Simulation summary

With r2SCAN ΔSCF on r2SCAN+rVV10 geometries, we obtain for a surface Cu atom (bonded to 9 Cu, and to Cl of the adsorbate; 0.1 Å above the adsorbate-free surface's top heavy atom; one of 4 alike) beside reacted MoOCl4 (split into Cl3MoO (on Cu) and Cl (on Cu)) on bare (111)-oriented copper surface (adsorbed at a surface density of 1.14 × 10¹⁴ per cm²) (remark: its lab check passed, but had no case like this; other products may be lower) an EB(Cu 2p3/2) (EF = 0, calibrated to one experimental line) of 932.53 eV, a Cu 2p3/2 core-level shift with respect to the substrate line of -0.27 eV, an initial-state part of BE(Cu 2p3/2) − BE(substrate Cu 2p3/2) of -0.42 eV and a relaxation contribution to the Cu 2p3/2 chemical shift with respect to the substrate peak of 0.15 eV.